DFT results

Q: What does r²SCAN on r²SCAN+rVV10 geometries give for an F atom (bonded to N of the surface) of reacted F2 (split into F (on N) and F (on Hf)) on aminated m-HfO₂(001) (3.8 μ-NH₂ nm⁻², 3.8 μ-OH nm⁻²) (adsorbed at an areal density of 0.95/nm²) (remark: the surface is metastable, as it has a lower form; other products may be lower)?
A: The Bader charge of F (ground state) is -0.37 e.

Q: What does HISS give for a N substitutional on O (N_O) in anatase TiO₂ (μ_tot(q = +6) = 1 μB, μ_tot(q = +5) = 0 μB, q = +6 in a metastable atomic configuration) (remark: it has rearranged away from the named sites; one charge is never the lowest (negative U); an unsure charge correction; the host itself traps this carrier about as well; this method missed its lab check)?
A: The transition level above valence band (+6/+5) is 0.99 eV and the transition level below conduction band (+6/+5) is 3.48 eV.

Task: estimate the rev-vdW-DF2 on r²SCAN+rVV10 geometries result for the reaction Ge-S + NH3 → Ge-NH2 + H-S of one molecule with one Ge-S bond in GeS₂ (amorphous) (one bond chosen as representative, 2.21 Å long, coordination 4 S at the attacked Ge and 2 Ge at the leaving S, angle at that S 99°) (remark: the same calculation in r2SCAN+rVV10 missed its lab check on reaction energies; a learned potential made the glass).
Answer: reaction energy (from the free gas and the empty glass, negative if favourable) 0.60 eV

Q: What does LDA on r²SCAN+rVV10 geometries give for a short-circuited NbN(111)/HfO₂(001)/NbN(111) capacitor with a polar Pca2_1 film and N-terminated electrodes (t_FE = 8 cation layers, B1-NbN strained to the FE lattice, abrupt monodomain model, P vs. cubic fluorite) (remark: the same calculation in r2SCAN+rVV10 missed its lab check; an electrode reconstructed; includes any change in the interface's bonding)?
A: The change in the electron barrier on polarization switching (pointing away from the electrode minus toward it) is -1.32 eV.

Task: estimate the r2SCAN result for an O atom (bonded to 1 In, 1 Ga and 2 Zn; 3.24 Å from the defect) at an O vacancy (charge +2; the missing O was bonded to 1 In and 3 Zn; nearest metals Zn at 1.8 Å, Zn at 2.0 Å, Zn at 2.2 Å, In at 2.4 Å and Ga at 3.5 Å) in amorphous indium gallium zinc oxide with an atomic ratio of In:Ga:Zn = 1:1:4 (remark: such values missed their lab check; a learned potential made the glass).
Answer: quadrupole coupling C_Q of ¹⁷O 2.43 MHz and field-gradient asymmetry η 0.67

Task: estimate the rev-vdW-DF2//r²SCAN+rVV10 result for acetylacetone (enol) adsorbed on 4H-SiC(000-1), with one H on each top C atom (non-dissociative adsorption, θ = 1.02 nm⁻²) (remark: not checked against measurements).
Answer: adsorption energy (negative if bound) -0.46 eV

Task: estimate the HSE06 result for a C atom (bonded to 3 Si at 1.85 to 1.86 Å; 1.9 Å from the defect's centre; 3.6 Å into the 4H-SiC from the interface at the C face (000-1) of 4H-SiC) at interstitial H (charge 0; spin moment 1 μB; 2.1 Å into the 4H-SiC from the interface at the C face (000-1) of 4H-SiC) in a stack of 4H-SiC with a nitrided SiO₂ dielectric on its polar faces (remark: one small model of the interface).
Answer: intrinsic-atomic-orbital (IAO) charge of C (ground state) -0.87 e

Q: What does r²SCAN+rVV10 give for the etch step *GaCl + HCl(g) → *GaCl-Cl + H (on 1 N), where Cl is shared with Ga and Ga (HCl splitting its H-Cl bond) on Cl-covered GaN(0001) having three Cl atoms for each four uppermost Ga (initial bond lengths at one Ga site: Ga–N 1.94, 1.95, 1.97 Å, Ga–Cl 2.17 Å, cell area 1.05 nm²) (remark: the polar slab has an unscreened field; the saddle covers only a later part of the step)?
A: The Ga-Cl distance at the transition state (a bond that the reaction forms) is 2.98 Å, the Cl-H distance at the transition state (a bond that the reaction breaks) is 1.51 Å and the lower bound on the transition state's imaginary frequency is 921 cm-1.

Q: What does r2SCAN give for an O atom (bonded to 2 In and 2 Zn; 2.76 Å from the defect) at an O vacancy (charge +2; the missing O was bonded to 2 In and 2 Zn; nearest metals Zn at 2.2 Å, Zn at 2.7 Å, In at 2.8 Å, In at 3.0 Å and Zn at 3.1 Å) in amorphous In-Zn-O with In:Zn = 1:2 (remark: not checked against measurements; a learned potential made the glass; without the cell's charged background, about 0.2 eV higher per unit of positive charge; with the core hole its sign may differ)?
A: The initial-state O 1s binding-energy shift (relative to its element's mean in the defect-free film) is 0.49 eV and the initial-state O 1s binding-energy shift (relative to the same atom without the defect) is 0.17 eV.

Task: estimate the PBEsol result for the band of the antisymmetric deformation of CH3 bonded to C (2 modes per cell) at the reacting site after the step O-H* + SiMe3(OEt) → O-SiMe2(OEt)* + CH4 on OH-terminated amorphous SiO₂ (4.1 OH nm⁻²) (computational cell 1.5 nm² in area) (remark: such values missed their lab check in r2SCAN+rVV10; one small patch, and a learned potential made the glass; the product may have lower forms).
Answer: harmonic wavenumber (intensity-weighted mean) 1408 cm-1

Task: estimate the RPBE//r²SCAN+rVV10 result for the InP(110) surface carrying 16.3 adsorbed oxygen atoms per nm², with no adsorbates beforehand (periodic surface cell, 1.47 nm² in area) (remark: a rebuilt layer, which a real surface needn't reach; r2SCAN+rVV10 missed its lab check on level shifts).
Answer: shift of the vacuum level from the unmodified surface (against the potential deep in the slab) 1.20 eV

Task: estimate the r2SCAN result for an O vacancy with added H near the interface of amorphous HfO2 on amorphous SiO2 (model 2) (1.0 Å into the amorphous HfO2 from interface 1) (remark: one site in one model; not checked against measurements).
Answer: binding energy (positive if bound) relative to interstitial H 5.0 Å into the amorphous HfO2 (Fermi level at the CBM of amorphous HfO2) -0.78 eV

Q: What does HSE06 give for F on O's site in wurtzite BeO in P63mc (net spin 0 μB at charge -1 and 1 μB at charge -2) (remark: one charge is never the lowest (negative U))?
A: The transition level above valence band (-1/-2) is 9.39 eV and the transition level below conduction band (-1/-2) is 0.17 eV.

Q: What does RPBE on r²SCAN geometries give for W on Ti's site in amorphous TiSi (mean over sites) (remark: not checked against measurements; a learned potential made the glass; only 2 sites gave a value; sites were chosen for an easy hop of the host's atom)?
A: The binding energy to a neighbouring Ti vacancy (positive if they attract) is -0.12 eV and the activation energy of the vacancy hop relative to Ti's own (barrier difference less binding) is 0.51 eV.

Q: What does DD-r²SCAN give for an O–Nb defect pair (Oᵢ–Nb_Zr) in monoclinic ZrO₂ (minimum-energy configuration at every charge state) (remark: not checked against measurements)?
A: The relaxation volume (charge -2, Fermi level at the valence band top) is 1.3 Å³ and the relaxation volume (charge -2, Fermi level at the conduction band bottom) is 0.7 Å³.

Task: estimate the r2SCAN result for the Ga1 Ni1 (111) surface in Pm3̄m (Ga atom 0.30 Å beneath the outermost atom of a slab with a stepped cut, thickness 16.6 Å, in-plane cell 4.07 Å × 7.05 Å).
Answer: Bader charge 0.25 e and shortest Ga-Ni distance 2.392 Å

Task: estimate the DD-r²SCAN result for an O–O defect pair (Oᵢ–Oᵢ) in beta-Si₃N₄ (μ_tot(q = 0) = 0 μB, μ_tot(q = -1) = 1 μB, q = -1 in a metastable atomic configuration) (remark: a lower electronic state was found; such values missed their lab check).
Answer: vertical emission energy if radiative (electron capture at charge 0) 3.00 eV, vertical photoionization energy (electron release from charge -1) 5.80 eV, vertical emission energy if radiative (hole capture at charge -1) 1.15 eV and vertical photoionization energy (hole release from charge 0) 3.96 eV

Q: What does r²SCAN-D4/SMD//B3LYP-D4 give for the aqueous cleavage of the Si-O bond of SiF-O at a corner of the prism Si6O9, on the edge between its two triangles, whose other corners bear H (a cluster model of SiO2) by acid hydrolysis with H3O⁺ (with 3 extra explicit water molecules and 1 M etchant, via an associative route) (remark: this method missed its lab check; in ωB97M-V/SMD it lies below a neighboring minimum, so is no barrier from that side; probably too high, as the hydronium must stay beside the bond)?
A: The Gibbs energy of the third transition state relative to the separated reactants (H transfer, 25 °C) is 88.5 kJ/mol.

Q: What does harmonic transition-state theory on RPBE//rev-vdW-DF2 give for the reaction Ni(tmeda)Cl* → NiCl* + tmeda* on Al-terminated NiAl(100) (tmeda: tetramethylethylenediamine) (remark: no saddle was found on the path)?
A: The log10 of the forward rate constant in s⁻¹ (200 °C) is 9.4, the log10 of the forward rate constant in s⁻¹ (300 °C) is 10.3, the log10 of the forward rate constant in s⁻¹ (400 °C) is 10.9 and the log10 of the backward rate constant in s⁻¹ (300 °C, per site at unit coverages) is 11.6.

Q: What does PBEsol ΔSCF on r²SCAN+rVV10 geometries give for a Mo atom (in F5Mo; bonded to 5 F, and to O of the surface) of reacted MoF6 (split into F5MoO (with O from the slab, on In) and F (on In)) on fluorinated (111) surface of cubic bixbyite In₂O₃ with 3.4 bridging F atoms per nm² (adsorbed at an areal density of 0.56/nm²) (remark: its lab check passed, but had no case like this; its calibration, in a metal, may not carry over; other products may be lower; less sure, as electrons probably drifted into a level that the hole pulls down; functionals disagree widely; less sure for a transition metal in a compound)?
A: The core-level Mo 3d5/2 binding energy (from the vacuum level of the adsorbate-free surface, calibrated to one measured line) is 238.80 eV.

Task: estimate the r2SCAN result for an O atom (bonded to 3 Ga; 3.62 Å from the defect) at interstitial H (charge -1; as H on metal; nearest metals In at 1.9 Å, In at 2.0 Å, Ga at 3.0 Å, Ga at 3.2 Å and In at 3.4 Å) in amorphous indium gallium zinc oxide with an atomic ratio of In:Ga:Zn = 2:3:1 (remark: not checked against measurements; a learned potential made the glass; the structure isn't a minimum in HSE06; usually not the lowest form at this charge; without the cell's charged background, about 0.2 eV higher per unit of positive charge; with the core hole its sign may differ).
Answer: initial-state O 1s binding-energy shift (relative to its element's mean in the defect-free film) 0.40 eV and initial-state O 1s binding-energy shift (relative to the same atom without the defect) 0.24 eV

Task: estimate the r2SCAN result for H at the fcc Ag Σ5 (210)[001] symmetric tilt GB (1 solute atom per 0.75 nm²) (remark: only its sign was checked against measurements).
Answer: Rice-Wang change in the work of separation per solute atom (negative if embrittling) (solute at its most stable site on either fracture surface) -0.41 eV and change in the work of separation per area (solute at its most stable site on either fracture surface) -0.09 J/m²

Q: What does r2SCAN give for a vacancy–C defect pair (V_O–C_O) in cubic Y₂O₃ in Ia3̄ (at the global minimum of its migration energy profile) (remark: a rival form or path lies close; not checked against measurements)?
A: The relaxation volume (charge -2, Fermi level at the valence band top) is 11.5 Å³ and the relaxation volume (charge -2, Fermi level at the conduction band bottom) is 2.8 Å³.

Task: estimate the r2SCAN result for the Li1 Nb1 O3 (101̄1) surface in R3c (LiNbO₃-type structure, 16.9 Å slab, stepped surface, 5.50 × 9.11 Å cell at 94°, one of the two faces, O atom 0.91 Å below the topmost atom) (remark: may depend on the slab's thickness; the slab may have begun to change phase, so it may depend on the thickness).
Answer: Bader charge -1.25 e and shortest O-Nb distance 1.89 Å